First-principles data

Formula & Space group & Theory & Remark & Highest optical phonon frequency at Γ [1/cm] \\
\hline
Ni3Sn4 & C2/m & PET-OMat-S (machine-learned potential) & without LO-TO splitting & 237 \\